First-principles data

r2SCAN meta-GGA predicts that a Ga atom (bonded to 4 O; 3.05 Å from the defect) at an O vacancy (charge +2; the missing O was bonded to 1 In, 1 Ga and 2 Zn; nearest metals In at 2.3 Å, Zn at 2.4 Å, Zn at 2.5 Å, Ga at 3.1 Å and Zn at 3.2 Å) in amorphous multicomponent oxide with In, Ga and Zn cations in a mole ratio of 4:1:1 (remark: such values missed their lab check; a learned potential made the glass; includes a lasting rearrangement of the glass) has a C_Q(⁷¹Ga) of 11.6 MHz and an electric field gradient asymmetry parameter of 0.87. ωB97M-V//ωB97X-D3(BJ) predicts that the gas-phase dissociative ionization e⁻ + AlBr3(PMe3) → AlBr2(PMe3) + Br⁺ + 2 e⁻ (remark: not checked against measurements) has a minimum energy thermochemically required for the reaction at 0 K of 16.26 eV. r²SCAN+rVV10 gives the reaction O-H* + SiMe3(NMe2) → O-SiMe3* + HNMe2 (SiMe3(NMe2) = (dimethylamino)trimethylsilane) on β-Si$_3$N$_4$(0001) surface with OH and NH densities of 6.0 and 6.0 nm⁻², respectively (supercell area of 1.50 nm²) (remark: the slab has a lower form) a bond distance of the new Si-O bond in the final state of 1.67 Å. rev-vdW-DF2 predicts that the surface reaction CH$_3$CC* + O* ⟶ CH$_2$CC* + OH* on the Ru(0001) slab (remark: this method missed its lab check) has an E$_{TS}$ − E$_{IS}$, with the reactants adsorbed separately as the initial state of 1.51 eV.